According to DFT (LDA), anatase TiO2 with 4 Ce for Ti in 8 formula units (one quasi-random cell, stress-free, space group P21, the ideal anatase cell's axes a ≤ b) (remark: the same calculation in r2SCAN+rVV10 missed its lab check; the anatase cell is probably only metastable; the anatase cell is partly reconstructed; functionals disagree on how polar it is; one mode may be slightly unstable) has a frequency of the a-polarised soft phonon of 446 cm-1, a frequency of the soft mode polarized along b of 446 cm-1, a frequency of the soft mode polarized along c of 172 cm-1, a Δε$_{soft}$/ε$_{ion}$ along a of 0.09, a soft-mode fraction of the ionic dielectric constant along b of 0.09 and a Δε$_{soft}$/ε$_{ion}$ along c of 0.10.

According to DFT-PBEsol, (Sc, Nb) co-doped SrTiO$_3$ perovskite (1 Sc and 1 Nb on Ti sites per 4 f.u.) (most favorable arrangement found, cell and ions relaxed, space group P1, referred to pseudo-cubic axes a ≤ b ≤ c) (remark: the same calculation in r2SCAN+rVV10 missed its lab check; functionals disagree on how polar it is; the cell is polar, so this may be a frozen ferroelectric's response; omits the quantum motion that keeps real SrTiO3 non-polar) has a frequency of the a-polarised soft phonon of 112 cm-1, a frequency of the soft mode polarized along b of 31 cm-1, a frequency of the soft mode polarized along c of 50 cm-1, a Δε$_{soft}$/ε$_{ion}$ along a of 0.10, a soft-mode fraction of the ionic dielectric constant along b of 0.12 and a Δε$_{soft}$/ε$_{ion}$ along c of 0.16.